Calculated properties

compound & symmetry & functional & remark & result & experimental value \\
\hline
Li6Cu8Al15 & P-3m1 & r2SCAN, for the best-conducting or the mean polarisation & above a zero of ε1 at 1.12 eV that is too damped to count & ħω_p of the lowest plasmon (most conductive polarisation or polarisation average) 15.70 eV & - \\
KCu2S2 & P-3m1, trigonal & r2SCAN+rVV10 & - & formation enthalpy -0.7 eV atom⁻¹ & - \\
Ca2Mg7Hg2 & Ibam & r2SCAN & - & average volume per atom 25 Å³ per atom & - \\
Sn4SbAsTe4 & R-3m & r2SCAN & - & magnetization M 0.0 μB per atom & - \\
orthorhombic perovskite cadmium metastannate & - & Boltzmann equation in r2SCAN & - & average lattice thermal conductivity at 300 K (r2SCAN) 4.14 W m⁻¹ K⁻¹ & - \\
KAg(CN)2 & P-31c, trigonal & HSE06, of the electrons alone, at long wavelengths & - & linear birefringence 0.125; refraction index 1.497 & refractive index 1.63 (at 589 nm, along c, 298 K) \\
HgGe(BO3)2 & R-3, rhombohedral & r2SCAN & - & electron density-of-states effective mass 0.50 m_e; m*e along the lightest axis 0.44 m_e; largest principal value of the conduction-band effective mass tensor 0.70 m_e; interband spacing to the next-higher band at the electron band edge 3.36 eV; density of states effective mass of holes mdh 6.84 m_e; effective hole mass mh* along the direction of smallest mass 1.56 m_e & - \\
octalithium stannate (Li8SnO6) & R-3, rhombohedral & a fit to the RPA's screening (on r2SCAN's bands) & - & inverse screening length μ 1.39 Å⁻¹ & - \\
silver bismuth sulphide (AgBiS2) & R-3m, rhombohedral & LDA & - & mass density 7.68 g/cm^3 & AgBiS2 (phase not stated): density 7.02 g/cm³ (300 K, X-ray density) \\
PbSnF6 & R-3, rhombohedral & r2SCAN & - & magnetization M 0.0 μB per atom & - \\
CaYRu4Si4 & P4/mmm & PBEsol with the coupling to phonons & - & γ 17.69 mJ/(mol K²) & - \\
BaGa3SCl3 & Pm-3m, cubic & HSE06 & - & calculated smallest direct gap 1.15 eV & - \\
BaPb2Bi2 & R-3m & r2SCAN+rVV10 & - & mass density 8.50 g/cm^3; decomposition energy (negative if stable) 0 meV per atom; cohesion energy 3.18 eV atom⁻¹; total DOS at the Fermi energy 0.039 per eV per atom & - \\
potassium tetrafluoridobromate(III) (KBrF4) & I4/mcm, tetragonal & r2SCAN+rVV10 & - & frequency of the lowest Γ-point optical mode 74 cm⁻¹; highest zone-centre phonon wavenumber with the longitudinal-optical (LO) correction 586 cm⁻¹ & - \\
GaAl2AsS3 & Cm & r2SCAN+rVV10 & - & magnetization M 0.0 μB per atom & - \\
Zr3TiSb2 & P-4m2 & PBEsol & - & magnetization M 0.0 μB per atom & - \\